{"formula": "bare Ge(111), with adatoms and rest atoms (2×2)", "case": "etch step F2(g) → 2 F (each on 1 Ge) (F2 breaking its F-F bond), 1.66 nm² surface cell", "xc": "r2SCAN+rVV10", "ΔZPE of reaction, from isolated reactants to product [eV]": 0.06}